Calculated properties

compound, symmetry, case, method, E_form [eV atom⁻¹], experiment
Pt9Au5GeB2, P31m, -, LDA, -0.11, -
Ba4O3, R-3m, -, r²SCAN+rVV10, -2.38, -
CaMg3Ni2H8, P-1, -, r²SCAN, -0.36, -
Al6Ga11ZnNi18, P-62m, -, r²SCAN, -0.41, -
TaBO4, I41/amd, -, r²SCAN, -2.93, -
Pb2O3, P-31m, -, r²SCAN, -1.06, Pb2O3 (P21/c): formation enthalpy = -491.7 kJ/mol (298 K)
Sb9Te, R-3m, -, r²SCAN+rVV10, 0.00, -
BiS2, Cmc21, -, r²SCAN+rVV10, -0.36, -
Cu2NiTi3O8, P4332, -, r²SCAN+U, -2.36, -
Pd3HoS4, Pm-3n, -, r²SCAN, -1.04, -
Cu2SiSe3, Cmc21, -, r²SCAN+rVV10, -0.34, -
Zn2Tc5W7Si22H, Cm, NM calculation, r²SCAN, -0.32, -
Zn3Tl2Se4, P-4m2, -, r²SCAN+rVV10, -0.66, -
TaCu5O6, C2/c, -, r²SCAN+U+rVV10, -1.36, -
ZnNi9La4CsGe10, Cc, -, r²SCAN, -0.59, -
Pd4Zr3P3, Pnma, -, r²SCAN, -1.11, -